As₃Ga₃InP (space group P1), tin on the gallium site (next to 3 As and 1 P), substitution level 1/12; PBEsol (remark: doubtful); energy of substitution 1.07 eV
RuSn₂ (space group I4/mcm), yttrium on the ruthenium site, substitution level 1/8; r2SCAN+SOC (remark: doubtful: it includes the strain energy of another functional's geometry); energy of substitution -0.42 eV
PtS₇Sn₃Te (space group R3m), aluminum on the tin site, substitution level 1/6; r2SCAN; energy of substitution -1.00 eV
GaAl6As7 (space group R3), Se substituting for As (site 1 of 3), 1 in 28; SevenNet-0 (machine-learned potential); energy of substitution -0.34 eV
Pb2TiNbO6 (space group P4/mmm), Ru substituting for Ti, 1 in 4; r2SCAN; energy of substitution 5.22 eV
MgSc2Ir (space group Fm-3m), Hf substituting for Sc, 1 in 16; SG4; energy of substitution 0.15 eV
BaClO₃V (space group Pnma), nitrogen on the oxygen site (2-fold site), substitution level 1/24; HSE06; energy of substitution 5.15 eV
LaRuPdSi2 (space group I-4m2), Ba substituting for La, 1 in 9; vdW-DF3-opt1; energy of substitution 1.45 eV
AgAlS2 (space group P3m1), Cr substituting for Ag, 1 in 9; PET-OMat-S (machine-learned potential); energy of substitution 0.49 eV
AsIn₆P₅ (space group Pm), sulfur on the phosphorus site (site 2 of 5), substitution level 1/10; TPSS (remark: doubtful: it includes the strain energy of another functional's geometry); energy of substitution 0.01 eV
NbTaW₂ (space group F4̄3m), zirconium on the niobium site, substitution level 1/8; r2SCAN; energy of substitution 0.74 eV
Ni₂Si₂TiW (space group P2₁/m), manganese on the nickel site (site 2 of 2), substitution level 1/8; optB86b-vdW (remark: doubtful: it includes the strain energy of another functional's geometry); energy of substitution 0.23 eV